DFT results

At the DD-PBE0 on HSE06 geometries level, the Sr–Nb complex (Sr_{Zr}–Nb_{Zr}) in monoclinic zirconium(IV) oxide (charge state 0, total spin 1/2, approximate point group C1) (remark: this charge is never the stable one) shows a net spin on all the Nb atoms of 0.00 electrons, a net spin on all the O atoms of 1.01 electrons, a net spin on all the Sr atoms of 0.02 electrons and a net spin on all the Zr atoms of -0.03 electrons.